Crystal	Space group	Method	Remark	Result
Sr4BiAsN	Cmcm	r²SCAN+rVV10	-	average net Bader charge per Sr atom 1.39 e; average net Bader charge per Bi atom -1.84 e; average net Bader charge per As atom -1.95 e; average net Bader charge per N atom -1.75 e
Li2Mg5H12	C2/m	r2SCAN	-	V/N 9.1 A^3/atom
Na2CuP4O12	C2/c, no. 15	r²SCAN shifted to the HSE06 gap	-	photon energy at which the direct absorption coefficient reaches 1 μm⁻¹ 4.75 eV; calculated absorption onset relative to the band gap 0.07 eV; photon energy at which the direct absorption coefficient reaches 10 μm⁻¹ 6.13 eV; direct-transition absorption coefficient α(589 nm) 0.00 per μm; η_max of an ideal 0.5 μm thick solar cell (direct transitions only) 0.0 %
Ag2CdSiSeS3	Cm, no. 8	r²SCAN + SOC	-	r2SCAN+SOC band gap 1.21 eV
lanthanum magnesium rhodium phosphide La2MgRh3P4	P-4m2, no. 115	r2SCAN	-	V/N 17.7 A^3/atom
(PCl4)(ICl2)	P-42_1m, no. 113	r²SCAN+rVV10	-	electron effective mass m_n* (density of states) 2.5 m₀; effective density of states in the conduction band at 300 K 1e+20 cm^-3; energy difference between the first and second conduction bands 0.24 eV; valence-band hole effective mass 16 m₀; density-of-states mass m_d* for holes 21 m₀; valence-band effective DOS at 300 K 2.4e+21 cm^-3
La2MgZrO6	P21/c	r2SCAN	-	La 5d orbital occupancy per atom 1.2; band center ε_5d − E_VBM of occupied La states -2.05 eV; La 4f orbital occupancy per atom 0.2; band center ε_4f − E_VBM of occupied La states -1.16 eV; Zr 4d orbital occupancy per atom 1.8; band center ε_4d − E_VBM of occupied Zr states -2.48 eV
CoNi2 intermetallic	P2_1/m, no. 11	r²SCAN + SOC	-	MAE per unit volume 0.39 MJ/m³; magnetocrystalline anisotropy energy 0.026 meV per magnetic atom; anisotropy field B_a 0.81 T; magnetic hardness parameter 0.58; upper limit of the energy product 291 kJ/m³; total spin magnetisation (μ₀M_spin) 1.21 T
cesium potassium rhodium hydride Cs2KRhH6	Fm-3m, no. 225	r²SCAN + SOC	-	spin-orbit splitting energy Δ_0 of the valence band 0.19 eV; VB spin splitting 0.00 meV; k-linear spin-splitting coefficient of the valence band 0.00 eV Å; conduction-band spin splitting 0.00 meV; spin-splitting strength α in the conduction band 0.00 eV Å
Y3Rh7Pt2 intermetallic	R-3m, no. 166	r2SCAN	-	average net Bader charge per Y atom 1.76 e; average net Bader charge per Rh atom -0.57 e; average net Bader charge per Pt atom -0.67 e
vanadium selenide V5Se8	C2/m, no. 12	r2SCAN	-	magnetic polarization J 0.40 T; spin polarization ratio at the Fermi level 100 %
sodium chromium titanium selenide Na3Cr3TiSe8	R-3m, no. 166	r2SCAN	-	magnetic polarization J 0.32 T
La5Ir2 intermetallic	C2/c, no. 15	r2SCAN	-	ρ × λ (worst axis) 29.0 ×10⁻¹⁶ Ω m²; transport spin polarization P_t 10 %
nickel aluminum silicide Ni5AlSi	P4/mmm, no. 123	r2SCAN	-	average net Bader charge per Ni atom -0.53 e; average net Bader charge per Al atom 2.01 e; average net Bader charge per Si atom 0.64 e
LaPtAg	Pmma	r2SCAN	-	CIELAB lightness 73; redness (a*) -1; CIELAB b* (+ yellow, − blue) -2; C* 2
C4H18Cl6Hg3N2O2S2	P-1, no. 2	r²SCAN+rVV10 shifted to the HSE06 gap	-	photon energy at which the direct absorption coefficient reaches 1 μm⁻¹ 4.33 eV; calculated absorption onset relative to the band gap 0.27 eV; photon energy at which the direct absorption coefficient reaches 10 μm⁻¹ 4.86 eV; direct-transition absorption coefficient α(589 nm) 0.00 per μm; η_max of an ideal 0.5 μm thick solar cell (direct transitions only) 0.0 %
RbDyS2	R-3m	HSE06	4f levels left out	calculated band gap E_g 3.19 eV
Ta3Te2S4	P3m1	r²SCAN+rVV10	-	total spin moment (SOC included) 1.13 μB per formula unit
magnesium niobium oxide Mg3Nb2O8	Cmce, no. 64	r2SCAN	-	average Bader volume per Mg atom 4.6 Å3; average Bader volume per Nb atom 11.1 Å3; average Bader volume per O atom 14.9 Å3
BiO(NO3)	Aem2	r²SCAN+rVV10	-	average Bader volume per Bi atom 18.2 Å3; average Bader volume per N atom 5.5 Å3; average Bader volume per O atom 13.7 Å3
strontium silver arsenide Sr2AgAs	Fm-3m, no. 225	r²SCAN+rVV10	-	ΔH_f -0.82 eV atom⁻¹
cesium thallium uranium chloride CsTl2UCl6	R3, no. 146	r²SCAN+U	-	local magnetic moment on U 2.72 Bohr magnetons
sodium neptunium fluoride Na3NpF7	Cm, no. 8	r2SCAN	-	magnetic polarization J 0.21 T
La2ScRh4Si3	P-4m2	r2SCAN	-	average Bader volume per La atom 20.6 Å3; average Bader volume per Sc atom 10.8 Å3; average Bader volume per Rh atom 21.1 Å3; average Bader volume per Si atom 15.7 Å3
Zr2Co2In intermetallic	P4/mbm, no. 127	r2SCAN	-	In 5p orbital occupancy per atom 2.5; occupied In 5p band centre relative to E_F -2.64 eV
Ba5Ag4In intermetallic	P4/mmm, no. 123	r2SCAN	-	Ba 5p orbital occupancy per atom 6.0; occupied Ba 5p band centre relative to E_F -14.33 eV; Ag 4d orbital occupancy per atom 9.9; occupied Ag 4d band centre relative to E_F -4.86 eV; In 5s orbital occupancy per atom 1.7; occupied In 5s band centre relative to E_F -4.95 eV
silver gold telluride Ag5AuTe3	C2/c, no. 15	r2SCAN	-	density of states at the Fermi level 0.039 per eV per atom
lithium lead chromium chloride LiPbCrCl6	P-31c, no. 163	r²SCAN+U	-	in-plane electron effective mass m*_ab 3.2 m₀; electron effective mass along the c axis 2.0 m₀
Na2EuP4O12	P4/nbm, no. 125	r2SCAN	-	local magnetic moment on Eu 6.80 Bohr magnetons
Cu2NiV3(PO4)6	P1, no. 1	r²SCAN+U	-	average net Bader charge per Cu atom 1.34 e; average net Bader charge per Ni atom 1.48 e; average net Bader charge per V atom 2.32 e; average net Bader charge per P atom 3.90 e; average net Bader charge per O atom -1.44 e
calcium tantalum iridium germanide Ca2TaIr4Ge3	P-4m2, no. 115	r2SCAN	-	modulus of rigidity (G) 53.4 GPa; modulus of elasticity 143 GPa; lateral contraction ratio ν 0.34; ρ 11.3 g/cm3; K 147 GPa; A_U 0.46
cesium yttrium indium selenide CsY2InSe4	P-6m2, no. 187	HSE06	-	calculated band gap E_g 1.83 eV